DFT results

Crystal & Space group & Case & Functional & Remark & Result \\
\hline
bare Co(0001) facet & - & reaction WF6 → WF5* + F* (dissociative adsorption), 0.84 nm² cell & r2SCAN+rVV10 & the saddle covers only a later part of the step & Bader net atomic charge on the reacting Co atom, transition state -0.21 e; Bader net atomic charge on the reacting W atom, transition state 2.56 e; Bader net atomic charge on the reacting F atom, transition state -0.71 e \\
amorphous 1:3:6 indium-gallium-zinc oxide & - & Zn atom (bonded to 4 O; 2.47 Å from the defect) at an O vacancy (charge +2; the missing O was bonded to 1 Ga and 2 Zn; nearest metals Zn at 1.8 Å, Ga at 2.4 Å, Zn at 2.5 Å, Zn at 2.7 Å and Ga at 2.8 Å) & LAK on r2SCAN geometries & such values missed their lab check; a learned potential made the glass; includes a lasting rearrangement of the glass & ⁶⁷Zn NQCC (C_Q) -30.5 MHz \\
free-standing fluorite (Fm-3m) CeO2(111) slab with 5 cation layers & - & with 3 × (O replaced by NH) on each face per 51 Å² cell & r2SCAN+rVV10 & not checked against measurements & surface stress along the 7.67 Å cell edge (tensile positive) 2.45 N/m; surface stress ⊥ 7.67 Å cell edge (+ tensile, − compressive) 2.44 N/m; absolute shear surface stress along the 7.67 Å lattice vector 0.01 N/m \\
amorphous 2:1:3 indium-gallium-zinc oxide & - & O atom (bonded to 1 In, 1 Ga and 3 Zn at 1.90 to 2.50 Å), defect-free, quenched sample 4 & LAK on r2SCAN geometries & such values missed their lab check; a learned potential made the glass & electric quadrupole coupling constant C_Q of the O-17 nucleus 3.22 MHz \\
Al3Sc & Pm-3m, No. 221 & nickel on a scandium site at an antiphase domain boundary lying on (111), with a shift of 1/2[1-10], relative to its site in the bulk & PBEsol on rescaled r2SCAN geometries (VASP) & not checked against measurements; the reference site may not be converged; a lower structure may be missing & site energy at 1.2 Å from the fault center with 11 Al and 1 Sc neighbors -0.507 eV; E_seg (3.5 Å from the fault midplane, coordinated by 12 Al) -0.092 eV \\
rutile-structured TiO2 with B-for-Ti and F-for-O substitutions (1 and 1, respectively, per 16-f.u. supercell) & - & lowest arrangement found, stress-free, space group P1, the ideal rutile cell's axes a ≤ b & DFT-LDA & not checked against measurements; the rutile cell can't hold a distortion that may lower it; the cell is polar, so this may be a frozen ferroelectric's response; undoped rutile TiO2 comes out much too soft; includes local shifts around the defects & ionic polarization P_ion (nominal charges) 16.4 μC cm⁻² \\
reconstructed hydroxylated hexagonal La2O3(0001) (OH-terminated) with 7.5 OH/nm² replaced by Br & - & 1.20 nm² cell & r2SCAN+rVV10 & a rebuilt layer, which a real surface needn't reach; from a provisional projection & avg. Br-La ICOHP (added Br bonded to 4 La, ≥1 of them over 0.6 Å above it) -1.52 eV; avg. Br-La ICOBI bond order (added Br bonded to 4 La, ≥1 of them over 0.6 Å above it) 0.24 \\
zinc-blende CdTe & - & gadolinium substituting for cadmium & r2SCAN+rVV10 with HSE06 band edges & this method missed its lab check & highest thermodynamically stable charge state 1 e; lowest stable charge state 0.00 e \\
SiHI2 adsorbed on Si-terminated IrSi(011) (axes b < a < c) precovered with 19.1 Ir per nm² & - & 1.57 nm² cell & rev-vdW-DF2 & the surface itself rearranges; an adsorbed state may be short-lived & nearest surface Ir distance from adsorbate I 2.66 angstrom; nearest surface Ir distance from adsorbate Si 2.25 angstrom; longest I-Si bond length in the adsorbate 2.67 angstrom; adsorbate Si–H bond length 1.50 angstrom \\
TS2 for Si–N bond cleavage of Si(NH2)(OH)2–NH2 by H3PO4/H3O⁺ in water, a cluster model of Si₃N₄ & - & 3 further explicit waters, etchant at 1 mol/L, its parts already together, associative path; at this point: Si-N breaks and H transfer & B3LYP-D4/C-PCM & - & Si–N distance to the leaving group 2.896 angstrom; magnitude of the unstable-mode frequency 149 cm⁻¹ \\
CZr & Fm-3m, No. 225 & cobalt diffusing by the vacancy mechanism, on C's site, paired with a vacancy of C, rich limits set by the pure elements or spontaneous vacancies, ignoring other compounds & PBEsol on r2SCAN geometries & the same calculation in r2SCAN missed its lab check; diffusion in real samples may be far faster & activation energy of diffusion with equilibrium vacancies, Zr-rich 1.53 eV; activation energy of diffusion with equilibrium vacancies, C-rich 2.50 eV \\
ZnSe (F-43m) with a substitutional chlorine concentration of 1.4×10²¹ cm⁻³ (6.25% of the selenium sublattice) & - & periodic array of neutral dopants, at the undoped r2SCAN lattice, no spin-orbit coupling & TASK on r2SCAN geometries & not checked against measurements & impurity potential seen by electrons 1.25 eV from EC at a crystal momentum transfer of 1.11 Å⁻¹ (rms matrix element × V_cell) 40 eV Å³ \\
amorphous 3:1:2 indium-gallium-zinc oxide & - & Zn atom (bonded to 4 O; 3.88 Å from the defect) at an O vacancy with one H 2.8 Å away (charge -1; as H on metal; the missing O was bonded to 1 In, 1 Ga and 2 Zn; the metals nearest to the vacant site are Ga at 1.5 Å, In at 1.8 Å, Zn at 2.7 Å, Zn at 2.9 Å and Zn at 3.0 Å) & LAK on r2SCAN geometries & such values missed their lab check; a learned potential made the glass; it may ionize in a larger cell; metals trap two of the electrons, and in HSE06 such forms are almost never as stable as charge +1 & ⁶⁷Zn NQCC (C_Q) 15.3 MHz \\
freestanding (01-12)-oriented α-Al2O3 (corundum structure, R-3c) film 8 cation layers thick & - & indexed on a 4.8 × 4.8 × 13.0 Å cell, 2×2 cell, bare, doped with 2 Mg for Al and 1 O vacancy per 97 Å² cell, dopants in the second cation layer & LDA on r2SCAN+rVV10 geometries & the same calculation in r2SCAN+rVV10 missed its lab check; includes a move of the O vacancy to the surface & E_seg (vs. film center, < 0 favorable) -0.858 eV per Mg \\
the reaction Al(N(CH3)2)(CH3)2* → Al(N(CH3)2)(CH3)* + CH3* on Al-terminated D023-ZrAl3(110) & - & - & rev-vdW-DF2 & this method missed its lab check; no saddle, as the path falls straight to the products; the top lies below the separated reactants or products & activation energy along the proposed path, from the adsorbed reactant -0.05 eV; highest energy on the proposed pathway, relative to the vapor-phase reactant -2.04 eV \\
amorphous ternary oxide containing indium and zinc in a mole ratio of 1 to 1 & - & O atom (bonded to 2 In and 2 Zn; 2.70 Å from the defect) (the higher in coupling of 2 such) at an O vacancy with one H 4.6 Å away (charge -1; as H on metal; the missing O was bonded to 3 In and 1 Zn; the metals nearest to the vacant site are In at 1.7 Å, In at 2.3 Å, In at 2.5 Å, In at 2.5 Å and Zn at 3.5 Å) & r2SCAN meta-GGA & such values missed their lab check; a learned potential made the glass; it may ionize in a larger cell; metals trap two of the electrons, and in HSE06 such forms are almost never as stable as charge +1 & electric quadrupole coupling constant C_Q of the O-17 nucleus -1.66 MHz; quadrupolar asymmetry 0.58 \\